DFT results

ZrTaC (R3m, no. 160)
functional: LDA
E_form: -0.57 eV/atom

ScZrBi (I4/mmm, no. 139)
functional: WC
E_form: -0.54 eV/atom

Ca2AuP (Fm-3m, no. 225)
functional: PET-OMat-S (machine-learned potential)
E_form: -0.93 eV/atom

Rh10NiPt (I4/mmm, no. 139)
functional: r2SCAN
E_form: 0.00 eV/atom

CuIn4 (Pm-3m)
functional: r2SCAN
E_form: 0.13 eV/atom

Cs2AgRhF6 (Fm-3m)
functional: PET-MAD-S 1.6+D3(BJ) (machine-learned potential)
E_form: -2.30 eV/atom

Fe3RuCu2Al6 (I4mm)
functional: PET-OMat-S (machine-learned potential)
E_form: -0.37 eV/atom

BaMg6In2 (P4/mmm)
functional: PBEsol
E_form: -0.18 eV/atom

In2Ga2PSb3 (R3m, no. 160)
functional: r2SCAN
E_form: -0.25 eV/atom

KLi2BN2 (I4/mmm)
functional: PET-OMAD-S+D3(BJ) (machine-learned potential)
E_form: -0.89 eV/atom

Ga4PBiSb2 (Pmm2, no. 25)
functional: PBEsol
E_form: -0.11 eV/atom

SnCO2Cl (C2/m)
functional: PBEsol
E_form: -1.18 eV/atom

In3TeIS (P3m1)
functional: rev-vdW-DF2
E_form: -0.45 eV/atom

Na2H2SSe (Pm, no. 6)
functional: WC
remark: doubtful: it includes the strain energy of another functional's geometry
E_form: -0.64 eV/atom

MgIrZn (Imma, no. 74)
functional: HSE06
remark: doubtful: it includes the strain energy of another functional's geometry
E_form: -0.38 eV/atom

Al3TiRh4 (P4/mmm, no. 123)
functional: r2SCAN
E_form: -1.12 eV/atom